Computed values

| formula | space group | system | functional | remark | result |
|---|---|---|---|---|---|
| a-InZnO (In:Zn = 2:1) | - | In atom (with a share of the trapped electrons; neighbours O at 2.17, 2.22, 2.22, 2.25 and 2.64 Å; nearest metal In at 2.83 Å; 5.46 Å from the defect) at interstitial H (charge -1; as a hydroxyl; nearest metals Zn at 2.4 Å, In at 2.6 Å, In at 2.7 Å, Zn at 2.8 Å and In at 2.9 Å) | r²SCAN ΔSCF | not checked against measurements; a learned potential made the glass; it may ionize in a larger cell; metals trap two of the electrons, and in HSE06 such forms are almost never as stable as charge +1; includes a lasting rearrangement of the glass; without the cell's charged background, about 0.2 eV higher per unit of positive charge | In 3d XPS binding energy shift vs. the mean over In atoms in the defect-free film -0.45 eV |
| zinc-blende InP | F-43m | S on P's site next to interstitial H, charge 0, atom: In with 3 P at 2.55 Å and 1 S at 2.58 Å, 2.6 Å from the defect | PBEsol ΔSCF on r²SCAN geometries | such values missed their lab check, which had only other elements; one k-point can split like atoms by about 0.3 eV | In 3d core-electron binding energy shift (ΔCEBE) relative to the pristine lattice 0.26 eV |
| In2O3 with an amorphous structure | - | In atom (neighbours O at 2.02, 2.06, 2.06, 2.15 and 2.47 Å; nearest metal In at 3.31 Å; 3.27 Å from the defect) at interstitial H (charge +1; as a hydroxyl; nearest metals In at 2.6 Å, In at 2.7 Å, In at 3.1 Å, In at 3.3 Å and In at 3.4 Å) | HSE06 ΔSCF on r²SCAN geometries | not checked against measurements; a learned potential made the glass; includes a lasting rearrangement of the glass; without the cell's charged background, about 0.2 eV higher per unit of positive charge | In 3d XPS binding energy shift vs. the mean over In atoms in the defect-free film 0.03 eV |
| amorphous indium gallium zinc oxide with an atomic ratio of In:Ga:Zn = 2:1:2 | - | In atom (with a share of the trapped electrons; neighbours O at 2.16, 2.19 and 2.21 Å; nearest metal Zn at 2.59 Å; 1.94 Å from the defect) at an O vacancy with one H 3.5 Å away (charge -1; as H on metal; the missing O was bonded to 1 In, 1 Ga and 1 Zn; the metals nearest to the vacant site are Zn at 1.7 Å, In at 1.9 Å, In at 2.4 Å, Zn at 3.3 Å and In at 3.4 Å) | LAK ΔSCF on r²SCAN geometries | not checked against measurements; a learned potential made the glass; it may ionize in a larger cell; metals trap two of the electrons, and in HSE06 such forms are almost never as stable as charge +1; without the cell's charged background, about 0.2 eV higher per unit of positive charge | In 3d XPS binding energy shift vs. the mean over In atoms in the defect-free film -0.38 eV |
| amorphous In-Ga-Zn oxide (In:Ga:Zn = 1:4:1) | - | In atom (with a share of the trapped electrons; neighbours O at 2.12, 2.14 and 2.15 Å; nearest metal Ga at 2.72 Å; 3.57 Å from the defect) at interstitial H (charge -1; as a hydroxyl; nearest metals Ga at 2.5 Å, Ga at 2.5 Å, Ga at 2.7 Å, Ga at 2.9 Å and Zn at 2.9 Å) | HSE06 ΔSCF on r²SCAN geometries | not checked against measurements; a learned potential made the glass; metals trap two of the electrons, and in HSE06 such forms are almost never as stable as charge +1; includes a lasting rearrangement of the glass; without the cell's charged background, about 0.2 eV higher per unit of positive charge | In 3d XPS binding energy shift vs. the mean over In atoms in the defect-free film -0.90 eV |
| a-InZnO (In:Zn = 1:2) | - | In atom (neighbours O at 2.07, 2.16, 2.18, 2.21, 2.44 and 2.47 Å; nearest metal Zn at 3.05 Å), defect-free, quenched sample 3 | LAK ΔSCF on r²SCAN geometries | not checked against measurements; a learned potential made the glass | In 3d XPS binding energy shift vs. the mean over In atoms in the defect-free film 0.09 eV |
| amorphous HfO2 on amorphous InGaZn4O7 | - | In atom (bonded to 5 O at 2.04 to 2.32 Å; 3.1 Å from the defect's centre; 0.5 Å into the amorphous InGaZn4O7 from the interface) at an O vacancy (charge +2; 2.0 Å into the amorphous InGaZn4O7 from the interface) in a stack | PBEsol ΔSCF on HSE06 geometries | atoms' shifts narrowly missed their lab check; one small model of the interface; includes a wider rearrangement of the stack; atoms move off their sites | ΔE_B(In 3d) referenced to the average line position inside the a-InGaZn4O7 layer without the defect 0.53 eV; initial-state component of the In 3d binding-energy shift, referenced to the average peak position inside the pristine a-InGaZn4O7 0.58 eV; In 3d CLS, screening part (ref. mean line inside defect-free a-InGaZn4O7) -0.05 eV |
| amorphous In-Ga oxide (In:Ga = 1:5) | - | In atom (with a share of the trapped electrons; neighbours O at 2.10, 2.14 and 2.34 Å; H at 2.43 Å; nearest metal Ga at 2.48 Å; 1.84 Å from the defect) at an O vacancy holding one H (charge -1; as H on metal; the missing O was bonded to 1 In and 2 Ga; nearest metals In at 1.8 Å, Ga at 2.0 Å, Ga at 2.2 Å, Ga at 3.3 Å and Ga at 3.5 Å) | r²SCAN ΔSCF | not checked against measurements; a learned potential made the glass; metals trap two of the electrons, and in HSE06 such forms are almost never as stable as charge +1; without the cell's charged background, about 0.2 eV higher per unit of positive charge | In 3d XPS binding energy shift vs. the mean over In atoms in the defect-free film 0.02 eV |
| amorphous indium gallium zinc oxide with an atomic ratio of In:Ga:Zn = 10:1:1 | - | In atom (neighbours O at 2.09, 2.15, 2.16 and 2.21 Å; H at 1.74 Å; nearest metal Zn at 3.12 Å; 1.74 Å from the defect) at an O vacancy holding one H (charge -1; as H on metal; the missing O was bonded to 4 In; nearest metals In at 2.0 Å, In at 2.0 Å, In at 2.5 Å, In at 2.5 Å and Zn at 3.4 Å) | LAK ΔSCF on r²SCAN geometries | not checked against measurements; a learned potential made the glass; it may ionize in a larger cell; metals trap two of the electrons, and in HSE06 such forms are almost never as stable as charge +1; without the cell's charged background, about 0.2 eV higher per unit of positive charge | In 3d XPS binding energy shift vs. the mean over In atoms in the defect-free film -0.38 eV |
| amorphous HfO2 on an amorphous In3GaZn2O8 substrate | - | In atom (bonded to 5 O at 2.05 to 2.25 Å; 2.4 Å from the defect's centre; 4.4 Å into the amorphous In3GaZn2O8 from the interface) at interstitial H (charge +1; 6.2 Å into the amorphous In3GaZn2O8 from the interface) in a stack | HSE06 ΔSCF | atoms' shifts narrowly missed their lab check; one small model of the interface | In 3d binding energy shift with respect to the same atom without the defect 0.39 eV |
| amorphous In-Ga oxide (In:Ga = 1:1) | - | In atom (with a share of the trapped electrons; neighbours O at 2.17, 2.18, 2.19 and 2.30 Å; nearest metal In at 2.87 Å; 2.07 Å from the defect) at an O vacancy holding one H (charge -1; as H on metal; the missing O was bonded to 4 In; nearest metals In at 2.0 Å, In at 2.1 Å, In at 2.3 Å, In at 2.4 Å and In at 3.8 Å) | LAK ΔSCF on r²SCAN geometries | not checked against measurements; a learned potential made the glass; it may ionize in a larger cell; metals trap two of the electrons, and in HSE06 such forms are almost never as stable as charge +1; without the cell's charged background, about 0.2 eV higher per unit of positive charge | In 3d XPS binding energy shift vs. the mean over In atoms in the defect-free film -0.56 eV |
| amorphous In-Ga oxide (In:Ga = 3:1) | - | In atom (neighbours O at 2.09, 2.16, 2.18, 2.21 and 2.29 Å; H at 1.92 Å; nearest metal In at 3.15 Å; 1.92 Å from the defect) at an O vacancy holding two H (charge +2; as one H on metal and a hydroxyl; the missing O was bonded to 3 In and 1 Ga; nearest metals In at 2.1 Å, Ga at 2.2 Å, In at 2.2 Å, In at 2.5 Å and In at 3.4 Å) | LAK ΔSCF on r²SCAN geometries | not checked against measurements; a learned potential made the glass; without the cell's charged background, about 0.2 eV higher per unit of positive charge | In 3d XPS binding energy shift vs. the mean over In atoms in the defect-free film 0.02 eV |
| amorphous indium gallium zinc oxide with an atomic ratio of In:Ga:Zn = 2:1:3 | - | In atom (with a share of the trapped electrons; neighbours O at 2.14, 2.21, 2.33 and 2.36 Å; nearest metal Ga at 2.86 Å; 1.87 Å from the defect) at an O vacancy holding one H (charge -1; as H on metal; the missing O was bonded to 2 In and 1 Ga; nearest metals In at 1.9 Å, Ga at 1.9 Å, In at 2.4 Å, Zn at 2.6 Å and Zn at 3.3 Å) | r²SCAN ΔSCF | not checked against measurements; a learned potential made the glass; it may ionize in a larger cell; metals trap two of the electrons, and in HSE06 such forms are almost never as stable as charge +1; without the cell's charged background, about 0.2 eV higher per unit of positive charge | In 3d XPS binding energy shift vs. the mean over In atoms in the defect-free film -0.36 eV |
| amorphous In-Ga oxide (In:Ga = 2:1) | - | In atom (with a share of the trapped electrons; neighbours O at 2.18, 2.18, 2.18 and 2.21 Å; nearest metal In at 2.82 Å; 1.88 Å from the defect) at an O vacancy with one H 2.6 Å away (charge -1; as H on metal; the missing O was bonded to 2 In and 1 Ga; the metals nearest to the vacant site are In at 1.4 Å, In at 1.9 Å, Ga at 2.2 Å, In at 3.4 Å and In at 3.4 Å) | LAK ΔSCF on r²SCAN geometries | not checked against measurements; a learned potential made the glass; metals trap two of the electrons, and in HSE06 such forms are almost never as stable as charge +1; without the cell's charged background, about 0.2 eV higher per unit of positive charge | In 3d XPS binding energy shift vs. the mean over In atoms in the defect-free film -0.26 eV |
| amorphous In-Ga-Zn oxide (In:Ga:Zn = 5:1:3) | - | In atom (with a share of the trapped electrons; neighbours O at 2.14, 2.17, 2.23 and 2.30 Å; nearest metal In at 2.92 Å; 1.81 Å from the defect) at an O vacancy holding one H (charge -1; as H on metal; the missing O was bonded to 4 In; nearest metals In at 1.8 Å, In at 1.9 Å, In at 2.1 Å, In at 2.8 Å and Ga at 3.7 Å) | r²SCAN ΔSCF | not checked against measurements; a learned potential made the glass; it may ionize in a larger cell; metals trap two of the electrons, and in HSE06 such forms are almost never as stable as charge +1; without the cell's charged background, about 0.2 eV higher per unit of positive charge | In 3d XPS binding energy shift vs. the mean over In atoms in the defect-free film -0.52 eV |
| amorphous In-Zn oxide (In:Zn = 1:5) | - | In atom (with a share of the trapped electrons; neighbours O at 2.15, 2.22, 2.25 and 2.49 Å; nearest metal Zn at 2.61 Å; 2.44 Å from the defect) at an O vacancy holding one H (charge -1; as H on metal; the missing O was bonded to 2 In and 2 Zn; nearest metals Zn at 1.8 Å, In at 2.3 Å, In at 2.4 Å, Zn at 2.7 Å and Zn at 3.6 Å) | LAK ΔSCF on r²SCAN geometries | not checked against measurements; a learned potential made the glass; it may ionize in a larger cell; metals trap two of the electrons, and in HSE06 such forms are almost never as stable as charge +1; without the cell's charged background, about 0.2 eV higher per unit of positive charge | In 3d XPS binding energy shift vs. the mean over In atoms in the defect-free film -0.55 eV |
| a-InZnO (In:Zn = 5:1) | - | In atom (with a share of the trapped electrons; neighbours O at 2.06, 2.11, 2.20 and 2.21 Å; nearest metal Zn at 3.06 Å; 2.06 Å from the defect) at an O vacancy (charge 0; the missing O was bonded to 3 In and 1 Zn; nearest metals In at 2.1 Å, Zn at 2.1 Å, In at 2.1 Å, In at 2.4 Å and In at 3.8 Å) | HSE06 ΔSCF on r²SCAN geometries | not checked against measurements; a learned potential made the glass; it may ionize in a larger cell | In 3d XPS binding energy shift vs. the mean over In atoms in the defect-free film -0.59 eV |
| InGaZnO4 (amorphous, quench rate = 270 K/ps) | - | In atom (with a share of the trapped electrons; neighbours O at 2.16, 2.28, 2.37 and 2.57 Å; nearest metal Zn at 2.99 Å; 2.62 Å from the defect) at interstitial H (charge -1; as a hydroxyl; nearest metals In at 2.4 Å, In at 2.6 Å, Zn at 2.6 Å, Zn at 2.8 Å and Ga at 2.9 Å) | LAK ΔSCF on r²SCAN geometries | not checked against measurements; a learned potential made the glass; it may ionize in a larger cell; metals trap two of the electrons, and in HSE06 such forms are almost never as stable as charge +1; includes a lasting rearrangement of the glass; without the cell's charged background, about 0.2 eV higher per unit of positive charge | In 3d XPS binding energy shift vs. the mean over In atoms in the defect-free film -0.55 eV |
| amorphous HfO2 on amorphous In2O3 | - | In atom (bonded to 4 O at 2.02 to 2.08 Å; 2.1 Å from the defect's centre; 3.7 Å into the amorphous In2O3 from the interface) at an O vacancy with added 2 H (charge +4; 5.2 Å into the amorphous In2O3 from the interface) in a stack | r²SCAN ΔSCF on HSE06 geometries | atoms' shifts narrowly missed their lab check; one small model of the interface; includes a wider rearrangement of the stack; an unsure alignment; the passivant doesn't stay bonded at the defect | In 3d binding energy shift with respect to the same atom without the defect 0.32 eV |
| amorphous In-Ga-Zn oxide (In:Ga:Zn = 3:2:1) | - | In atom (with a share of the trapped electrons; neighbours O at 2.15, 2.23, 2.23 and 2.33 Å; nearest metal Zn at 2.97 Å; 1.74 Å from the defect) at an O vacancy (charge 0; the missing O was bonded to 1 In, 1 Ga and 2 Zn; nearest metals In at 1.7 Å, Zn at 1.9 Å, Zn at 2.2 Å, Ga at 2.6 Å and In at 3.6 Å) | HSE06 ΔSCF on r²SCAN geometries | not checked against measurements; a learned potential made the glass; includes a lasting rearrangement of the glass | In 3d XPS binding energy shift vs. the mean over In atoms in the defect-free film -0.42 eV |
| amorphous indium gallium zinc oxide with an atomic ratio of In:Ga:Zn = 2:3:1 | - | In atom (neighbours O at 2.12, 2.15, 2.15 and 2.30 Å; H at 1.82 Å; nearest metal Zn at 3.04 Å; 1.82 Å from the defect) at interstitial H (charge -1; as H on metal; nearest metals In at 1.8 Å, Ga at 1.9 Å, In at 2.5 Å, Zn at 2.6 Å and In at 3.2 Å) | HSE06 ΔSCF on r²SCAN geometries | not checked against measurements; a learned potential made the glass; usually not the lowest form at this charge; without the cell's charged background, about 0.2 eV higher per unit of positive charge | In 3d XPS binding energy shift vs. the mean over In atoms in the defect-free film 0.62 eV |
| amorphous SiO2 on an amorphous InGaZnO4 substrate | - | In atom (bonded to 3 O at 2.00 to 2.27 Å and 1 N at 2.09 Å; bonded to the added N; 0.1 Å into the amorphous SiO2 from the interface) at an O vacancy with added N (charge -1; 1.3 Å into the amorphous InGaZnO4 from the interface) in a stack | r²SCAN ΔSCF on HSE06 geometries | atoms' shifts narrowly missed their lab check; one small model of the interface | In 3d binding energy shift with respect to the same atom without the defect -0.53 eV |
| amorphous Al2O3 on amorphous InGaZnO4 | - | In atom (bonded to 5 O at 2.04 to 2.43 Å; 3.5 Å from the defect's centre; 0.5 Å into the amorphous InGaZnO4 from the interface) at an O vacancy with added S (charge +6; 0.9 Å into the amorphous InGaZnO4 from the interface) in a stack | r²SCAN ΔSCF on HSE06 geometries | atoms' shifts narrowly missed their lab check; one small model of the interface; includes a wider rearrangement of the stack; an unsure alignment; atoms move off their sites | In 3d binding energy shift with respect to the same atom without the defect 0.60 eV |
| amorphous Al2O3 on an amorphous In3GaZn2O8 substrate | - | In atom (bonded to 4 O at 2.08 to 2.16 Å and 1 N at 2.19 Å; bonded to the added N; 6.4 Å into the amorphous In3GaZn2O8 from the interface) at an O vacancy with added N (charge +1; 7.0 Å into the amorphous In3GaZn2O8 from the interface) in a stack | r²SCAN ΔSCF on HSE06 geometries | atoms' shifts narrowly missed their lab check; one small model of the interface; includes a wider rearrangement of the stack | In 3d binding energy shift with respect to the same atom without the defect 0.42 eV |
| amorphous In-Ga-Zn oxide (In:Ga:Zn = 4:1:1) | - | In atom (with a share of the trapped electrons; neighbours O at 2.18, 2.19, 2.23 and 2.56 Å; nearest metal In at 2.95 Å; 1.73 Å from the defect) at an O vacancy with one H 3.5 Å away (charge -1; as H on metal; the missing O was bonded to 2 In and 1 Ga; the metals nearest to the vacant site are In at 1.7 Å, In at 1.8 Å, In at 2.1 Å, In at 3.0 Å and In at 3.6 Å) | HSE06 ΔSCF on r²SCAN geometries | not checked against measurements; a learned potential made the glass; it may ionize in a larger cell; metals trap two of the electrons, and in HSE06 such forms are almost never as stable as charge +1; without the cell's charged background, about 0.2 eV higher per unit of positive charge | In 3d XPS binding energy shift vs. the mean over In atoms in the defect-free film -0.32 eV |
| amorphous In-Ga oxide (In:Ga = 1:2) | - | In atom (with a share of the trapped electrons; neighbours O at 2.11, 2.23, 2.27 and 2.30 Å; nearest metal In at 2.82 Å; 4.13 Å from the defect) at interstitial H (charge -1; as a hydroxyl; nearest metals Ga at 2.5 Å, Ga at 2.6 Å, In at 2.7 Å, In at 3.2 Å and Ga at 3.2 Å) | HSE06 ΔSCF on r²SCAN geometries | not checked against measurements; a learned potential made the glass; metals trap two of the electrons, and in HSE06 such forms are almost never as stable as charge +1; without the cell's charged background, about 0.2 eV higher per unit of positive charge | In 3d XPS binding energy shift vs. the mean over In atoms in the defect-free film -0.43 eV |
| amorphous indium gallium zinc oxide with an atomic ratio of In:Ga:Zn = 3:1:1 | - | In atom (with a share of the trapped electrons; neighbours O at 2.14, 2.18, 2.22 and 2.23 Å; nearest metal Ga at 2.60 Å; 2.26 Å from the defect) at an O vacancy holding one H (charge -1; as H on metal; the missing O was bonded to 3 In and 1 Zn; nearest metals In at 2.0 Å, Zn at 2.2 Å, In at 2.3 Å, In at 2.3 Å and Ga at 3.0 Å) | HSE06 ΔSCF on r²SCAN geometries | not checked against measurements; a learned potential made the glass; it may ionize in a larger cell; metals trap two of the electrons, and in HSE06 such forms are almost never as stable as charge +1; includes a lasting rearrangement of the glass; without the cell's charged background, about 0.2 eV higher per unit of positive charge | In 3d XPS binding energy shift vs. the mean over In atoms in the defect-free film -0.76 eV |
| amorphous indium gallium zinc oxide with an atomic ratio of In:Ga:Zn = 1:1:4 | - | In atom (neighbours O at 2.08, 2.09, 2.12, 2.14 and 2.22 Å; nearest metal Zn at 2.96 Å), defect-free, quenched sample 5 | LAK ΔSCF on r²SCAN geometries | not checked against measurements; a learned potential made the glass | In 3d XPS binding energy shift vs. the mean over In atoms in the defect-free film -0.05 eV |
| alpha-stannous oxide | No. 129 | defect pair of a substitutional indium impurity at the tin site and a vacancy on the oxygen sublattice, charge +1, atom: In with 3 O at 2.28 to 2.41 Å, part of the defect | HSE06 ΔSCF on r²SCAN geometries | such values missed their lab check, which had only other elements | In 3d BE shift referenced to the indium-on-tin defect with charge -1 0.58 eV |
| sphalerite-type cadmium telluride | - | defect pair of a substitutional indium impurity at the cadmium site and a vacancy on the cadmium sublattice, charge -1, atom: In with 4 Te at 2.77 to 2.85 Å, part of the defect | HSE06 ΔSCF on r²SCAN geometries | such values missed their lab check, which had only other elements | In 3d BE shift referenced to the indium-on-cadmium defect with charge +1 -0.61 eV |
| amorphous HfO2 on an amorphous InGa3Zn2O8 substrate | - | In atom (bonded to 4 O at 2.06 to 2.49 Å and 1 N at 2.17 Å; bonded to the added N; 6.0 Å into the amorphous InGa3Zn2O8 from the other interface) at an O vacancy with added N (charge 0; spin moment 1 μB; 6.4 Å into the amorphous InGa3Zn2O8 from the interface) in a stack | r²SCAN ΔSCF on HSE06 geometries | atoms' shifts narrowly missed their lab check; one small model of the interface; the mean of any spin-split line | ΔE_B(In 3d) referenced to the average line position inside the a-InGa3Zn2O8 layer without the defect 0.00 eV |
| CuAu-I ordered In0.5Ga0.5As | - | substitutional iridium impurity at the gallium site, In and Ga in alternate (001) planes (the real alloy is mostly random), charge +2, atom: In with 4 As at 2.61 to 2.70 Å, 4.2 Å from the defect | HSE06 ΔSCF on r²SCAN geometries | such values missed their lab check, which had only other elements; one k-point can split like atoms by about 0.3 eV | In 3d core-electron binding energy shift (ΔCEBE) relative to the pristine lattice 0.37 eV |